Crystal  Symmetry  System  Theory  μh (AMSET, 600 K, second-best axis) [cm²/Vs]  Relative contribution of polar optical phonons to hole scattering in the pure crystal at 600 K [%]  1/τ_POP (holes, pure crystal, 600 K) [per ps]  μp from AMSET at 600 K and 10¹⁹ holes/cm³ [cm²/Vs]  AMSET-predicted p-type electrical conductivity at a carrier density of 10¹⁹ cm⁻³ and T = 600 K [S/cm]  Maximum p-type power factor along the best axis at 600 K from AMSET [μW/(cm K²)]
orthorhombic CuSbTe2  Pnma  temperature: 600, carriers: holes, doping: 19  r2SCAN  11  93  109.4  12  31  34.5